{"formula": "Zn2HgMgTe4", "sg": "P-4m2, no. 115", "xc": "r²SCAN", "remark": "without LO-TO splitting", "highest Γ-point phonon frequency [1/cm]": 283}
{"formula": "MnCr2Se4", "sg": "P-1", "xc": "PBEsol", "Debye temperature from elastic constants [K]": 303.1}